hybrid DFT (HSE06) run on MgNiAg4Si2S8 (Amm2) finished: net moment = 0.1 μB/atom
SCAN+rVV10 run on CoPtNi2Ge2 (cobalt platinum nickel germanide) (P4mm), cell parameters taken from PdPtNi2Ge2 finished: net moment = 0.2 μB/atom
HLE17 run on intermetallic MgCoIrSn (F-43m) finished: net moment = 0.3 μB/atom
DFT (r2SCAN) run on MnIn2S2Se2 (C2), parallel spin configuration finished: net moment = 0.7 μB/atom
DFT (r2SCAN) run on CsRbRhCl4Br2 (I-4m2) finished: net moment = 0.1 μB/atom
LDA (VWN) run on intermetallic GdIn2 (P6/mmm) finished: net moment = 2.4 μB/atom
SCAN run on V2CoNi2Si4 (vanadium cobalt nickel silicide) (P3m1) finished: net moment = 0.2 μB/atom
DFT (LDA) run on silver chromium thiophosphate (P2/c) (remark: not the ground state) finished: net moment = 0.3 μB/atom
DFT (LDA) run on intermetallic NbMo4Co (F-43m) (remark: not the ground state) finished: net moment = 0.2 μB/atom
optB88-vdW run on intermetallic Mn3Al5 (Cmmm) finished: net moment = 0.0 μB/atom
rev-vdW-DF2 run on V2TeSe6 (C2/m) finished: net moment = 0.1 μB/atom
r²SCAN+SOC run on manganese(II) sulfide (I-4m2) finished: net moment = 0.0 μB/atom
hybrid DFT (HSE06) run on MnSn2TaO8 (manganese tin tantalum oxide) (Cmm2) finished: net moment = 0.3 μB/atom
MS-PBEl run on intermetallic YHf4Mn5 (P4/mmm) finished: net moment = 0.7 μB/atom
PBEsol+U+SOC run on nickel(II) oxide (I4/mmm), parallel spin configuration finished: net moment = 1.0 μB/atom
hybrid DFT (HSE06) run on Mn4SnSe8 (manganese tin selenide) (R-3m), moments aligned ferromagnetically finished: net moment = 1.1 μB/atom